DFT results

a-InGaZnO<sub>4</sub> obtained at a quenching rate of 270 K ps⁻¹, In atom (neighbours O at 2.05, 2.13, 2.14, 2.15 and 2.27 Å; nearest metal Ga at 2.99 Å; 3.97 Å from the defect) at an O vacancy holding one H (charge 0; as H on metal; the missing O was bonded to 2 In and 1 Zn; nearest metals In at 1.8 Å, In at 2.0 Å, In at 2.6 Å, Ga at 3.2 Å and Ga at 3.3 Å) / r²SCAN (remark: a learned potential made the glass; this form is never the stable one in HSE06) / net s spin on the atom (in its PAW sphere): 0.017 electrons / net p spin on the atom (in its PAW sphere): 0.024 electrons / net d spin on the atom (in its PAW sphere): 0.012 electrons
clean W(110), MoCl5 adsorbed on a full inhibitor layer of hexanethiol (bound by HexSH → C6H13S* + ½ H2; 6.1 per nm²), 1.48 nm² supercell / r²SCAN+rVV10 (remark: not checked against measurements; the adsorbed precursor is ionized, so this holds only at about one per cell) / molecular adsorption energy (negative if bound): -1.41 eV
cyclo[CCHCH<sub>2</sub>CHCHCH] surface species on cobalt (0001) / rev-vdW-DF2 (remark: this method missed its lab check) / formation energy (against CH4(g) and H2(g)): 5.79 eV
single gas-phase pair of neutral Y and Hg atoms, lowest state found, positive when the dipole vector (− to +) points toward Hg / scalar-relativistic r²SCAN / dipole moment (1.4 Å apart): -2.70 D / dipole moment (1.5 Å apart): -3.11 D / dipole moment (1.6 Å apart): -3.35 D / dipole moment (1.8 Å apart): -3.23 D / dipole moment (2 Å apart): -2.76 D / dipole moment (2.2 Å apart): -2.34 D
the reaction TiCpCl* → Ti(Cp)* + Cl* on Si-terminated C54-TiSi2(111) / harmonic transition-state theory on rev-vdW-DF2 (remark: this method missed its lab check on barriers) / log10 of the forward rate constant in s⁻¹ (200 °C): 10.0 / log10 of the forward rate constant in s⁻¹ (300 °C): 10.5 / log10 of the forward rate constant in s⁻¹ (400 °C): 10.8 / log10 of the backward rate constant in s⁻¹ (300 °C, per site at unit coverages): 9.1
the aqueous cleavage of the Si-O bond of SiF2-O in the ring SiF2O(SiH2O)2 (a cluster model of strained SiO2) by HF2⁻, 3 further explicit waters, etchant at 1 mol/L, an alternative to the lowest path found, associative path / r²SCAN-D4/SMD//B3LYP-D4 (remark: this method missed its lab check) / Gibbs energy barrier at 25 °C (largest rise from the reactants or any minimum reached first): 16.9 kJ/mol
gas-phase dissociative ionization e⁻ + Ru(EtCp)Et → RuEt + EtCp⁺ + 2 e⁻ / r²SCAN-D4//ωB97X-D3(BJ) (remark: not checked against measurements; a species has a lower, rearranged form; a ground state's spin is unsure) / thermochemical threshold energy at 0 K: 11.87 eV
clean GaN(0001)-2×2 with Ga adatoms, band of the symmetric stretch of H bonded to two Ga (mixed with the antisymmetric stretch of H bonded to two Ga; one mode per cell) at the reacting site after the step H2O(g) → OH* + H* (at an adatom and the nearest rest atom (bare Ga and bare Ga)), 1.0 nm² cell / r²SCAN+rVV10 (remark: the product may have lower forms) / share of the named motion in the band: 51 %
a-SiO<sub>2</sub> with a surface OH coverage of 4.1 per nm², tetrakis(dimethylamido)hafnium adsorbed on a full inhibitor layer of butanoic acid (bound by nPrCOOH + OH* → C4H7O2* + H2O; 3.4 per nm²), less one molecule per cell,, supercell area 1.45 nm², p<sub>gas</sub> = 10 Pa / transition-state theory on r²SCAN+rVV10 (remark: not checked against measurements; one patch of a glass that a learned potential made; the slab has a lower form; with estimated vibrations) / log10 of the equilibrium fractional coverage by the intact molecule, ignoring reactions (250 °C): -9.4
β-trisilicon tetranitride, nitrogen–silicon divacancy, defect charge +1, spin quantum number 1, N lattice site coordinated to 3 Si, ⟨d⟩ = 1.73 Å, point symmetry approx. C1 / HSE / net spin on all the N atoms: 1.96 electrons / net spin on all the Si atoms: 0.04 electrons
InAs:Be (F-43m, N_Be = 6.6×10²⁰ cm⁻³, 3.7% of In sites), periodically repeated neutral impurity, at the pure host's r2SCAN+rVV10 lattice constants, SOC not included / r²SCAN (remark: not checked against measurements) / dopant scattering potential for holes (rms matrix element times cell volume, between states 0.60 Å⁻¹ apart and 0.28 eV from the band edge): 5 eV Å³
gas-phase dissociation APTES → CH3CH2OSi(CH2CH2)(OCH2CH3)2 + CH2NH2, parent molecule: (3-aminopropyl)triethoxysilane / ωB97M-V//ωB97X-D3(BJ) (remark: not checked against measurements) / bond dissociation energy at 0 K: 3.38 eV
gaseous SnHI2, name: hydridodiiodotin / r²SCAN-D4//ωB97X-D3(BJ) (remark: not checked against measurements; probably a little low, as the bonds to iodine come out too short) / vertical electron affinity: 2.42 eV / anion vertical detachment energy: 3.40 eV
SiMe3Cl adsorbed on diamond(100)-(2×1), with one H on each dimer atom, adsorbed as the whole molecule, 0.99 per square nanometre / r²SCAN+rVV10 / shortest nonbonded distance from adsorbate Cl to surface H: 2.89 Å
clean NiSi(010) slab (Miller indices referred to the Pnma cell with b shortest), surface Si atom (bonded to H, 4 Ni and Si; 0.2 Å above the adsorbate-free surface's top heavy atom) beside reacted PH3 (split into PH2 (on Si) and H (on Si)), surface concentration Γ = 0.89 nm⁻² / PBEsol ΔSCF on r²SCAN+rVV10 geometries (remark: its lab check passed, but had no case like this; the thin slab distorts; the surface is metastable, as it has a lower form; other products may be lower) / core-level Si 2p3/2 binding energy (from the Fermi level, calibrated to one measured line): 99.38 eV / core-level Si 2p3/2 binding-energy shift (relative to the substrate's own line): -0.39 eV
clean Ru(0001), reaction TiCl4 → TiCl4* (between the inhibitors) at a full inhibitor layer of bis(dimethylamino)dimethylsilane (bound by SiMe2(NMe2)2 → SiC6H17N2* + ½ H2; 1.9 per nm²), supercell area 1.57 nm², p<sub>gas</sub> = 10 Pa / transition-state theory on optB88-vdW//r²SCAN+rVV10 (remark: not checked against measurements; from a constrained structure, not a true saddle; other bonds change too; the inhibitors move aside, over an unknown barrier; the top may be a constrained point on the way into the layer; with estimated vibrations) / log10 of the reverse rate constant in s⁻¹ (250 °C): -0.4
gas-phase reaction HfCl4 + Si(NH2)4 → Hf(NHSi(NH2)3)Cl3 + HCl, second reactant: a molecular model of an amino group; surface modeled: silicon nitride / transition-state theory with Eckart tunneling on ωB97M-V//ωB97X-D3(BJ) (remark: not checked against measurements; the pair has a much lower bound form, so the molecule may stay on the site instead; another of the model's groups binds in the highest saddle, which may lie too low; overstated, as the saddle lies below the reactants; the pair may be trapped as a complex) / log10 of the rate constant in cm³ molecule⁻¹ s⁻¹ (100 °C, high-pressure limit): -13.0 / log10 of the rate constant in cm³ molecule⁻¹ s⁻¹ (200 °C, high-pressure limit): -13.4 / log10 of the rate constant in cm³ molecule⁻¹ s⁻¹ (300 °C, high-pressure limit): -13.7 / log10 of the rate constant in cm³ molecule⁻¹ s⁻¹ (400 °C, high-pressure limit): -13.9
otherwise H-covered 4H-SiC(000-1), reaction C2H4(g) → C2H4* (addition to dangling bonds; one C atom bonds to the bare site) at a bare C atom, a neighbouring C bears H, 0.98 nm² cell / ωB97M-V//r²SCAN+rVV10 (remark: not checked against measurements) / adsorption energy before reaction (negative if bound): -0.24 eV / reaction energy (from the separated reactants to the product): -0.94 eV
SiMe3Cl adsorbed on Si0.5Ge0.5(100), with OH on each dimer's Si and H on its Ge, on alternate sides of the row, coverage 0.82 per nm², intact / r²SCAN+rVV10 (remark: one random arrangement of the alloy) / shortest hydrogen bond (O-H···Cl, from the surface's H to the acceptor): 2.24 Å / largest change in Si-Cl bond length on adsorption: 0.049 Å
amorphous In-Ga-Zn oxide (In:Ga:Zn = 2:1:1), O atom (bonded to 2 In and 1 Ga; 3.24 Å from the defect) at an O vacancy (charge 0; the missing O was bonded to 2 In and 1 Ga; nearest metals In at 1.6 Å, In at 1.8 Å, In at 2.7 Å, Ga at 2.8 Å and Ga at 3.4 Å) / r²SCAN (remark: such values missed their lab check; a learned potential made the glass) / quadrupole coupling C_Q of ¹⁷O: 5.65 MHz / field-gradient asymmetry η: 0.37
the reaction Ti(CH3)2Cp2* → Ti(cyclo[CCHCHCHCH])(CH3)2(Cp)* + H* on Al-terminated Al3Ti(110) precovered with 2.7 CH3CH(CH2)CH3 per nm², 1.87 nm² cell / rev-vdW-DF2 (remark: this method missed its lab check on clean surfaces' barriers; the program warned about an electronic state; an adsorbed state may be short-lived; it may split as it lands; the barrier may be too high, as the path starts above the reactants' lowest state) / activation barrier from the adsorbed reactant: 1.68 eV
Pbcn Hf<sub>0.5</sub>Zr<sub>0.5</sub>O<sub>2</sub> doped with W on 12.5% of cation sites, charge-compensated by vacancies on 6.25% of cation sites, zero external stress, random alloy modelled by one Zr<sub>14</sub>Hf<sub>12</sub>W<sub>4</sub>O<sub>64</sub> SQS / GGA-PBEsol (remark: not checked against measurements; the polar phase is strongly distorted) / energy relative to the polar Pca21 phase: -7.3 meV per formula unit
a-In–Ga–Zn–O with cation ratio In:Ga:Zn = 3:1:2, O atom (bonded to 1 In and 3 Zn; 3.84 Å from the defect) at an O vacancy (charge +2; the missing O was bonded to 1 In, 1 Ga and 2 Zn; nearest metals Zn at 2.0 Å, Zn at 2.3 Å, In at 2.6 Å, Ga at 2.6 Å and In at 3.3 Å) / LAK on r²SCAN geometries (remark: such values missed their lab check; a learned potential made the glass; the sign means little, as η is near 1) / quadrupole coupling C_Q of ¹⁷O: 2.02 MHz
WSi<sub>2</sub> (tungsten silicide) (I4/mmm), free-standing (001) slab, 0.39 nm thick,, slab of 3 atomic layers cleaved to leave Si 1.29 Å above the underlying W plane on each face / RPBE on rescaled r²SCAN geometries (remark: a lower magnetic state may have been missed) / density of states at the Fermi level: 0.995 states/(eV atom)